Computed values

DFT-PBEsol gives anti-site disordering in CaSi2 (#166) (S_LRO = 0.75, versus 1 for the ordered crystal and 0 for random site occupancy) (remark: the lattice partly rebuilt itself on relaxing) a shortest distance from Ca to the nearest Ca of 2.99 Å, a shortest distance from Ca to the nearest Si of 2.65 Å and a shortest distance from Si to the nearest Si of 2.30 Å.